amorphous In-Ga-Zn oxide (In:Ga:Zn = 10:1:1), O atom (bonded to 4 In at 2.12 to 2.30 Å) (the higher in coupling of 2 such), defect-free, quenched sample 7
functional: HSE06 on r2SCAN geometries
remark: such values missed their lab check; a learned potential made the glass
C_Q (e²qQ/h) of ¹⁷O: 1.48 MHz

gallium zinc oxide (amorphous, 5 Ga per 1 Zn), O atom (bonded to 3 Ga; to 2 Ga and 1 Zn without the defect; 1.63 Å from the defect) at an O vacancy (charge +2; the missing O was bonded to 3 Ga; nearest metals Ga at 1.9 Å, Ga at 2.2 Å, Ga at 2.3 Å, Ga at 3.0 Å and Ga at 3.5 Å)
functional: HSE06 on r2SCAN geometries
remark: such values missed their lab check; a learned potential made the glass
C_Q (e²qQ/h) of ¹⁷O: 5.59 MHz

amorphous oxide with a metal composition of In:Ga:Zn = 1:4:1, O atom (bonded to 1 In, 1 Ga and 1 Zn; 2.98 Å from the defect) at interstitial H (charge -1; as H on metal; nearest metals Ga at 1.5 Å, Ga at 2.6 Å, Ga at 2.6 Å, In at 2.9 Å and Zn at 3.2 Å)
functional: r2SCAN
remark: such values missed their lab check; a learned potential made the glass; usually not the lowest form at this charge; includes a lasting rearrangement of the glass
C_Q (e²qQ/h) of ¹⁷O: 5.75 MHz
electric field gradient asymmetry parameter: 0.33

amorphous oxide with a metal composition of In:Ga:Zn = 1:1:4, O atom (bonded to 2 In and 2 Zn; 3.14 Å from the defect) at interstitial H (charge -1; as H on metal; nearest metals Zn at 1.6 Å, Zn at 1.7 Å, In at 2.9 Å, In at 2.9 Å and Zn at 3.0 Å)
functional: r2SCAN
remark: such values missed their lab check; a learned potential made the glass; usually not the lowest form at this charge
C_Q (e²qQ/h) of ¹⁷O: 3.51 MHz
electric field gradient asymmetry parameter: 0.50

amorphous oxide with a metal composition of In:Ga:Zn = 4:1:1, O atom (bonded to 2 In and 1 Ga; 3.44 Å from the defect) at an O vacancy with one H 4.2 Å away (charge -1; as H on metal; the missing O was bonded to 1 In and 2 Ga; the metals nearest to the vacant site are Zn at 1.7 Å, In at 1.8 Å, In at 2.3 Å, In at 2.4 Å and Ga at 3.5 Å)
functional: LAK on r2SCAN geometries
remark: such values missed their lab check; a learned potential made the glass; metals trap two of the electrons, and in HSE06 such forms are almost never as stable as charge +1
C_Q (e²qQ/h) of ¹⁷O: 5.06 MHz

indium gallium oxide (amorphous, 1 In per 2 Ga), O atom (bonded to 1 In and 2 Ga; to 1 In and 3 Ga without the defect; 3.05 Å from the defect) at an O vacancy (charge +2; the missing O was bonded to 2 In and 1 Ga; nearest metals In at 2.2 Å, In at 2.3 Å, Ga at 2.8 Å, Ga at 3.3 Å and Ga at 3.5 Å)
functional: LAK on r2SCAN geometries
remark: such values missed their lab check; a learned potential made the glass; includes a lasting rearrangement of the glass
C_Q (e²qQ/h) of ¹⁷O: 4.24 MHz

amorphous In-Zn oxide (In:Zn = 2:1), O atom (bonded to 3 In and 1 Zn at 2.11 to 2.39 Å), defect-free, quenched sample 7
functional: r2SCAN
remark: such values missed their lab check; a learned potential made the glass
C_Q (e²qQ/h) of ¹⁷O: 2.92 MHz
electric field gradient asymmetry parameter: 0.64

amorphous Ga-Zn oxide (Ga:Zn = 1:1), O atom (bonded to 2 Ga and 1 Zn; 3.75 Å from the defect) at an O vacancy with one H 2.2 Å away (charge -1; as H on metal; the missing O was bonded to 1 Ga and 3 Zn; the metals nearest to the vacant site are Zn at 1.5 Å, Zn at 1.9 Å, Zn at 2.1 Å, Ga at 2.3 Å and Ga at 3.4 Å)
functional: LAK on r2SCAN geometries
remark: such values missed their lab check; a learned potential made the glass; the structure isn't a minimum in HSE06; metals trap two of the electrons
C_Q (e²qQ/h) of ¹⁷O: 5.28 MHz

amorphous oxide with a metal composition of In:Ga:Zn = 1:2:1, O atom (bonded to 1 In, 1 Ga and 1 Zn; 3.68 Å from the defect) at interstitial H (charge -1; as a hydroxyl; nearest metals Zn at 2.5 Å, Ga at 2.5 Å, Ga at 2.6 Å, Zn at 2.9 Å and Ga at 3.1 Å)
functional: LAK on r2SCAN geometries
remark: such values missed their lab check; a learned potential made the glass; it may ionize in a larger cell; metals trap two of the electrons, and in HSE06 such forms are almost never as stable as charge +1; includes a lasting rearrangement of the glass
C_Q (e²qQ/h) of ¹⁷O: 4.70 MHz

indium gallium oxide (amorphous, 1 In per 5 Ga), O atom (bonded to 1 In and 2 Ga; 3.22 Å from the defect) at an O vacancy holding two H (charge +2; as one H on metal and a hydroxyl; the missing O was bonded to 1 In and 2 Ga; nearest metals Ga at 1.8 Å, Ga at 1.9 Å, In at 2.5 Å, Ga at 3.2 Å and Ga at 3.6 Å)
functional: HSE06 on r2SCAN geometries
remark: such values missed their lab check; a learned potential made the glass
C_Q (e²qQ/h) of ¹⁷O: 5.17 MHz

amorphous oxide with a metal composition of In:Ga:Zn = 1:3:6, O atom (bonded to 1 Ga and 3 Zn; 3.34 Å from the defect) at an O vacancy (charge +2; the missing O was bonded to 1 Ga and 3 Zn; nearest metals Zn at 2.0 Å, Zn at 2.5 Å, Zn at 2.8 Å, Zn at 2.8 Å and Ga at 3.0 Å)
functional: LAK on r2SCAN geometries
remark: such values missed their lab check; a learned potential made the glass; includes a lasting rearrangement of the glass; the sign means little, as η is near 1
C_Q (e²qQ/h) of ¹⁷O: -2.15 MHz

amorphous form of Ga2O3, O atom (bonded to 2 Ga; to 3 Ga without the defect; 1.86 Å from the defect) at interstitial H (charge -1; as a hydroxyl; nearest metals Ga at 2.5 Å, Ga at 2.5 Å, Ga at 2.8 Å, Ga at 2.9 Å and Ga at 3.1 Å)
functional: r2SCAN
remark: such values missed their lab check; a learned potential made the glass; metals trap two of the electrons; the sign means little, as η is near 1
C_Q (e²qQ/h) of ¹⁷O: 4.53 MHz
electric field gradient asymmetry parameter: 0.96

amorphous oxide with a metal composition of In:Ga:Zn = 2:1:3, O atom (bonded to 1 In, 1 Ga and 2 Zn; 3.38 Å from the defect) at interstitial H (charge +1; as a hydroxyl; nearest metals In at 2.4 Å, Zn at 2.4 Å, Zn at 2.5 Å, Zn at 2.6 Å and Zn at 2.7 Å)
functional: HSE06 on r2SCAN geometries
remark: such values missed their lab check; a learned potential made the glass
C_Q (e²qQ/h) of ¹⁷O: -2.35 MHz

indium zinc oxide (amorphous, 5 In per 1 Zn), O atom (bonded to 3 In at 2.06 to 2.18 Å), quenched sample no. 3, free of defects
functional: HSE06 on r2SCAN geometries
remark: such values missed their lab check; a learned potential made the glass
C_Q (e²qQ/h) of ¹⁷O: 5.56 MHz

amorphous oxide with a metal composition of In:Ga:Zn = 3:1:1, O atom (of a hydroxyl; neighbours Ga at 1.93 Å (which has 4 O), Zn at 2.08 Å (5 O), In at 2.22 Å (6 O); H at 1.015 Å; 1.01 Å from the defect) at interstitial H (charge -1; as a hydroxyl; nearest metals Ga at 2.4 Å, Zn at 2.5 Å, In at 2.6 Å, In at 2.8 Å and In at 2.9 Å)
functional: HSE06 on r2SCAN geometries
remark: such values missed their lab check; a learned potential made the glass; it may ionize in a larger cell; metals trap two of the electrons, and in HSE06 such forms are almost never as stable as charge +1; includes a lasting rearrangement of the glass
C_Q (e²qQ/h) of ¹⁷O: -3.43 MHz
electric field gradient asymmetry parameter: 0.56

gallium zinc oxide (amorphous, 1 Ga per 2 Zn), O atom (bonded to 4 Zn; 3.55 Å from the defect) at interstitial H (charge -1; as a hydroxyl; nearest metals Zn at 2.4 Å, Ga at 2.6 Å, Zn at 2.6 Å, Ga at 2.6 Å and Zn at 3.0 Å)
functional: LAK on r2SCAN geometries
remark: such values missed their lab check; a learned potential made the glass; metals trap two of the electrons, and in HSE06 such forms are almost never as stable as charge +1
C_Q (e²qQ/h) of ¹⁷O: 1.12 MHz

indium gallium oxide (amorphous, 3 In per 1 Ga), O atom (bonded to 3 In; 2.53 Å from the defect) at an O vacancy holding two H (charge 0; as two H on metals; the missing O was bonded to 3 In and 1 Ga; nearest metals In at 2.1 Å, Ga at 2.2 Å, In at 2.3 Å, In at 2.4 Å and In at 3.3 Å)
functional: HSE06 on r2SCAN geometries
remark: such values missed their lab check; a learned potential made the glass
C_Q (e²qQ/h) of ¹⁷O: 6.25 MHz

indium zinc oxide (amorphous, 1 In per 3 Zn), O atom (bonded to 1 In and 3 Zn at 1.95 to 2.48 Å), quenched sample no. 7, free of defects
functional: r2SCAN
remark: such values missed their lab check; a learned potential made the glass
C_Q (e²qQ/h) of ¹⁷O: 4.27 MHz
electric field gradient asymmetry parameter: 0.53

amorphous form of In2O3, O atom (neighbours In at 2.08 Å (which has 5 O), In at 2.20 Å (6 O), In at 2.29 Å (5 O), In at 2.45 Å (6 O); 2.32 Å from the defect) at an O vacancy (charge +2; the missing O was bonded to 4 In; nearest metals In at 2.5 Å, In at 2.5 Å, In at 2.5 Å, In at 2.7 Å and In at 3.5 Å)
functional: r2SCAN
remark: such values missed their lab check; a learned potential made the glass
C_Q (e²qQ/h) of ¹⁷O: 3.95 MHz
electric field gradient asymmetry parameter: 0.28

indium gallium oxide (amorphous, 2 In per 1 Ga), O atom (bonded to 2 In and 1 Ga; 2.84 Å from the defect) at interstitial H (charge +1; as a hydroxyl; nearest metals In at 2.3 Å, Ga at 2.4 Å, Ga at 2.7 Å, In at 3.0 Å and In at 3.2 Å)
functional: r2SCAN
remark: such values missed their lab check; a learned potential made the glass
C_Q (e²qQ/h) of ¹⁷O: 5.69 MHz
electric field gradient asymmetry parameter: 0.70

amorphous oxide with a metal composition of In:Ga:Zn = 3:2:1, O atom (bonded to 2 Ga and 1 Zn; 2.74 Å from the defect) at an O vacancy (charge +2; the missing O was bonded to 1 In, 1 Ga and 1 Zn; nearest metals Ga at 2.2 Å, In at 2.5 Å, Zn at 2.6 Å, In at 3.1 Å and Ga at 3.5 Å)
functional: LAK on r2SCAN geometries
remark: such values missed their lab check; a learned potential made the glass; the sign means little, as η is near 1
C_Q (e²qQ/h) of ¹⁷O: -5.25 MHz

amorphous InGaZnO4, O atom (bonded to 1 In and 2 Ga; 2.75 Å from the defect) at an O vacancy with one H 2.2 Å away (charge -1; as H on metal; the missing O was bonded to 1 In, 1 Ga and 1 Zn; the metals nearest to the vacant site are In at 1.6 Å, Ga at 1.7 Å, Zn at 2.5 Å, Zn at 2.7 Å and Ga at 3.7 Å)
functional: r2SCAN
remark: such values missed their lab check; a learned potential made the glass; metals trap two of the electrons, and in HSE06 such forms are almost never as stable as charge +1
C_Q (e²qQ/h) of ¹⁷O: 4.87 MHz
electric field gradient asymmetry parameter: 0.56

amorphous oxide with a metal composition of In:Ga:Zn = 2:3:1, O atom (bonded to 1 In and 3 Ga; 3.05 Å from the defect) at interstitial H (charge +1; as a hydroxyl; nearest metals Ga at 2.5 Å, In at 2.6 Å, Ga at 2.7 Å, In at 2.9 Å and Ga at 2.9 Å)
functional: LAK on r2SCAN geometries
remark: such values missed their lab check; a learned potential made the glass
C_Q (e²qQ/h) of ¹⁷O: 4.46 MHz

amorphous oxide with a metal composition of In:Ga:Zn = 5:1:3, O atom (bonded to 2 In, 1 Ga and 1 Zn; to 1 In, 1 Ga and 1 Zn without the defect; 2.15 Å from the defect) at interstitial H (charge -1; as a hydroxyl; nearest metals Zn at 2.6 Å, Zn at 2.6 Å, In at 2.6 Å, In at 2.6 Å and Ga at 2.7 Å)
functional: HSE06 on r2SCAN geometries
remark: such values missed their lab check; a learned potential made the glass; metals trap two of the electrons, and in HSE06 such forms are almost never as stable as charge +1; includes a lasting rearrangement of the glass; the sign means little, as η is near 1
C_Q (e²qQ/h) of ¹⁷O: -3.01 MHz